Simulation summary

rev-vdW-DF2 gives orthorhombic germanium monoselenide (uniaxial strain ε = +0.75% along [010]) a directional harmonic mean hole mass ⟨1/m_h*⟩⁻¹ of 0.339 m0, an energy difference ΔE with respect to the unstrained lattice of 0.194 meV atom⁻¹ and a uniaxial stress σ (positive in tension) of 0.359 GPa. GLLB-SC gives BeCuGaSe3 in Cc (+1% biaxial strain in the (001) plane) a directional harmonic mean hole mass ⟨1/m_h*⟩⁻¹ of 0.407 m0. HLE17 predicts that ZrP₂O₆H₂ in No. 164 (-0.8% isotropic strain within the (0001) plane) (remark: doubtful) has a directional harmonic mean hole mass ⟨1/m_h*⟩⁻¹ of 2.289 m0. rVV10 gives PbSnS₂ in No. 38 (+2% biaxial strain parallel to (001), zero out-of-plane strain) a directional harmonic mean hole mass ⟨1/m_h*⟩⁻¹ of 0.246 m0, an energy difference ΔE with respect to the unstrained lattice of 7.690 meV atom⁻¹ and an average in-plane normal stress (+ tensile, − compressive) of 2.339 GPa. LAK predicts that Ga₃Al₂P₄As in No. 160 has a directional harmonic mean hole mass ⟨1/m_h*⟩⁻¹ of 0.295 m0. PBEsol+SOC predicts that potassium hexafluoroantimonate(V) in No. 148 (remark: doubtful) has a directional harmonic mean hole mass ⟨1/m_h*⟩⁻¹ of 7.673 m0. r²SCAN predicts that KCuC₂ in No. 123 has a directional harmonic mean hole mass ⟨1/m_h*⟩⁻¹ of 1.026 m0 and an optical transition energy (median) of 4.332 eV. r²SCAN predicts that Sc₃GaAl₂N₆ in No. 8 (uniaxial strain ε = +1.6% along [001]) has a directional harmonic mean hole mass ⟨1/m_h*⟩⁻¹ of 0.646 m0, an energy difference ΔE with respect to the unstrained lattice of 2.391 meV atom⁻¹ and a uniaxial stress σ (positive in tension) of 4.159 GPa. LDA+U predicts that RbTiPO₅ in No. 33 (at 10 GPa) (remark: doubtful) has a directional harmonic mean hole mass ⟨1/m_h*⟩⁻¹ of 1.816 m0. PBEsol predicts that Al₂SSe₂ in No. 109 (ε = -3.6% along [110], all other strain components zero) has a directional harmonic mean hole mass ⟨1/m_h*⟩⁻¹ of 0.505 m0, an energy difference ΔE with respect to the unstrained lattice of 4.911 meV atom⁻¹ and a uniaxial stress σ (positive in tension) of -1.486 GPa. PBEsol gives GeSiO₄ in No. 113 a directional harmonic mean hole mass ⟨1/m_h*⟩⁻¹ of 1.277 m0. rVV10 predicts that C₅H₈NO₃PS in No. 14 (at 3 GPa) (remark: doubtful: two programs disagree under rVV10) has a directional harmonic mean hole mass ⟨1/m_h*⟩⁻¹ of 3.809 m0. GLLB-SC predicts that silver hydrogen fluoride in No. 194 (remark: doubtful: the differences between the cells may be largely numerical noise or rounding) has a directional harmonic mean hole mass ⟨1/m_h*⟩⁻¹ of 6.176 m0. rVV10 predicts that CTe2 in P42/mnm (at 0.5 GPa) (remark: doubtful: the gap is so narrow that the bands may be inverted) has a directional harmonic mean hole mass ⟨1/m_h*⟩⁻¹ of 0.380 m0. r²SCAN predicts that Mn4P2O9 in Pnma has a directional harmonic mean hole mass ⟨1/m_h*⟩⁻¹ of 2.405 m0 and a maximum local spin moment of 4.309 μB. LDA+SOC gives AlPSnS in No. 156 a directional harmonic mean hole mass ⟨1/m_h*⟩⁻¹ of 0.431 m0.